Simulation summary

Calculations on a Cr_Al center in wurtzite AlN (charge +1, spin 1, about C3v symmetry, nucleus: Al with 4 N at 1.88 to 1.93 Å, 3.13 Å from the atom with the most spin, mean of 6 alike) with HSE06 (remark: the isotropic part lacks core polarization) yield an isotropic component of the aluminum-27 hyperfine interaction of 7.31 MHz and a b(²⁷Al) = (A∥ − A_iso)/2 of 0.95 MHz. With PBEsol on HSE06 geometries, we obtain for the H_i-V_Al complex in theta-Al2O3 (space group C2/m) (charge +1, spin 3/2, on the Al site with 4 O at a mean 1.77 Å, about Cs symmetry, nucleus: Al with 6 O at 1.85 to 2.01 Å, 1.91 Å from the atom with the most spin, mean of 2 alike) (remark: the isotropic part lacks core polarization) an isotropic component of the aluminum-27 hyperfine interaction of -7.86 MHz and a b(²⁷Al) = (A∥ − A_iso)/2 of 0.39 MHz.